| formula | theory | shortest bond from adsorbate N to surface Ru [Å] | shortest bond from adsorbate O to surface Ru [Å] | longest C-N bond length within the adsorbate [Å] | C-C bond length within the adsorbate [Å] | C-O bond length within the adsorbate [Å] |
|---|---|---|---|---|---|---|
| CH3NC(CH3)O adsorbed on the Ru (0001) facet | rev-vdW-DF2 | 2.28 | 2.08 | 1.47 | 1.50 | 1.27 |